GGA-PBEsol gives AgCuTl2Se4 (space group #121) a formation energy of -0.2 eV/atom. r²SCAN gives ordered Mo0.5W0.5Se3 (space group #85) a formation energy of -0.2 eV/atom. GGA-PBEsol gives BaSrCuSb2 (space group Cmc21) a formation energy of -0.7 eV/atom. HSE gives ZrRuNiAl (space group #216) a formation energy of -0.7 eV/atom. GGA-PBEsol gives Sr3OSe2 (space group #164) a formation energy of -2.2 eV/atom. HSE predicts that Hf4AlAsN2 (space group #187) has a formation energy of -1.2 eV/atom. LDA gives Al4PAs2Sb (space group #115) a formation energy of -0.4 eV/atom. GGA-PBEsol predicts that MgGeSe2 (space group #164) has a formation energy of -0.7 eV/atom. r2SCAN+rVV10 predicts that InBiO4 (space group #15) has a formation energy of -1.3 eV/atom. PET-OMat-S (machine-learned potential) gives CaInAuAl (space group #36) a formation energy of -0.5 eV/atom. LDA gives Ag2ZnGa (space group I-4m2) (remark: doubtful: it includes the strain energy of another functional's geometry) a formation energy of 0.0 eV/atom. LDA gives CdZnGe (space group #63) (remark: doubtful: this method may have relaxed the cell to another structure than the given one) a formation energy of 0.2 eV/atom. r²SCAN predicts that Ag2B2SeS3 (space group #1) has a formation energy of -0.3 eV/atom. r2SCAN+D3(BJ)-ATM gives LaTaO4 (space group #15) (remark: doubtful: it includes the strain energy of another functional's geometry) a formation energy of -3.5 eV/atom. PET-MAD-S 1.6 (machine-learned potential) gives KPN2 (space group #227) a formation energy of -0.7 eV/atom. r²SCAN gives MnPd7 (space group #225) (remark: not the ground state) a formation energy of -0.2 eV/atom. HSE predicts that SrGeN2O8 (space group C2/m) has a formation energy of -0.8 eV/atom. HSE predicts that Ca2IrPtN2 (space group Pmmm) (remark: doubtful: it includes the strain energy of another functional's geometry) has a formation energy of -0.6 eV/atom. HSE predicts that Ba2SrMn2O8 (space group #166) has a formation energy of -2.2 eV/atom. r2SCAN+rVV10 predicts that Ni5Ag (space group Cmmm) has a formation energy of 0.2 eV/atom. PET-OMat-S (machine-learned potential) predicts that HfAsP (space group P4/nmm) has a formation energy of -0.8 eV/atom. BEEF-vdW predicts that Ba2HfPdO6 (space group #225) has a formation energy of -2.5 eV/atom. PET-MAD-S 1.6 (machine-learned potential) gives Y6SnSiC2 (space group #225) a formation energy of -0.7 eV/atom. r²SCAN predicts that Pb4SnS3Se2 (space group Imm2) has a formation energy of -0.6 eV/atom.